1. CdTe (F-43m), Cu_i at the Te-core interstitial-type Frank partial, 1/3⟨111⟩ partial dislocation, line along ⟨110⟩, fault in the (111) plane, core configuration of lowest energy found, periodic images of the defect 18.5 Å apart along the line: r²SCAN shortest interatomic distance from Cu in the bulk crystal (charge state +1) 2.64 angstrom, q_Löwdin(Cu), bulk, defect charge +1 0.50 e
2. a single Pd adatom at a B step (with a triangular microfacet) of Hf(0001): RPBE (remark: the program warned about an electronic state) total-energy difference, adatom at the base of the step minus adatom on the terrace -0.192 eV